{"compound": "TaNbC2", "space_group": "P-6m2", "system": "(11-20) surface, 4.5 Å film", "method": "DFT (PBEsol)", "DOS near EF (about ±0.2 eV) [states/eV per atom]": 0.600}